pyrite-type RuS2 (space group Pa-3) was studied in DFT (PBE), where its volumetric mass density equals 6.087 g/cc, its average nearest-neighbor distance ⟨d$_{NN}$⟩ equals 2.267 Å, its a-axis length equals 5.649 Å and its average Ru-site bond length (6 nearest neighbors) equals 2.364 Å. In the lab, it shows a density of 6 g/cm³ (laurite, pyrite type) and a = 5.58 Å (pyrite). Hf$_{3}$Nb$_{2}$ (space group P3m1, no. 156) was studied in DFT (PBEsol), where its volumetric mass density equals 11.92 g/cc, its average nearest-neighbor distance ⟨d$_{NN}$⟩ equals 3.019 Å, its a-axis length equals 3.053 Å, its lattice constant c equals 24.90 Å and its average Nb-site bond length (12 nearest neighbors) equals 3.033 Å. NbSiC2 (space group P3m1) (P3m1 order with 38% unlike pairs) was studied in DFT (PBEsol), where its volumetric mass density equals 4.961 g/cc, its average nearest-neighbor distance ⟨d$_{NN}$⟩ equals 1.957 Å, its a-axis length equals 3.198 Å and its lattice constant c equals 21.92 Å. Within rev-vdW-DF2, WHf$_{3}$Se$_{2}$Te$_{6}$ (space group P3m1, no. 156) is found to have a volumetric mass density of 8.300 g/cc, an average nearest-neighbor distance ⟨d$_{NN}$⟩ of 2.806 Å, an a-axis length of 3.722 Å, a lattice constant c of 27.40 Å and an average Hf-site bond length (6 nearest neighbors) of 2.818 Å. Within DFT (r2SCAN), NbRe3 (space group Cmmm) is found to have a volumetric mass density of 17.50 g/cc, an average nearest-neighbor distance ⟨d$_{NN}$⟩ of 2.689 Å, an a-axis length of 3.136 Å, a unit-cell edge length b of 4.432 Å, a lattice constant c of 8.898 Å and an average Re-site bond length (first coordination sphere) of 2.854 Å. SmOCl (space group P4/nmm, no. 129) was studied in DFT (PBEsol), where its volumetric mass density equals 6.503 g/cc, its average nearest-neighbor distance ⟨d$_{NN}$⟩ equals 2.540 Å, its a-axis length equals 3.921 Å, its lattice constant c equals 6.704 Å and its average Sm-site bond length (4 nearest neighbors) equals 2.285 Å. Experimentally, it has a = 3.982, c = 6.721 Å (PbFCl type). Within DFT (PBE), AgCrSe$_{2}$ (space group R-3m, no. 166) is found to have a volumetric mass density of 6.567 g/cc, an average nearest-neighbor distance ⟨d$_{NN}$⟩ of 2.649 Å, an a-axis length of 3.717 Å, a lattice constant c of 20.15 Å and an average Ag-site bond length (6 nearest neighbors) of 2.901 Å. Al$_{3}$P$_{2}$N (space group Cmc2$_{1}$, no. 36) was studied in DFT (PBEsol), where its volumetric mass density equals 2.660 g/cc, its average nearest-neighbor distance ⟨d$_{NN}$⟩ equals 2.067 Å, its a-axis length equals 10.88 Å, its unit-cell edge length b equals 6.203 Å, its lattice constant c equals 5.805 Å and its average Al-site bond length (first coordination sphere) equals 1.926 Å.